DFT results

| Compound | Space group | Theory | Remark | Energy of mixing from Ru2CuAl3 and Pt2CuAl3 in the P4/mmm structure [meV/atom] |
|---|---|---|---|---|
| tetragonal RuPt3Cu2Al6 | I4mm | DFT-r2SCAN | doubtful: the cell and its end members may not have kept one structure | -16.27 |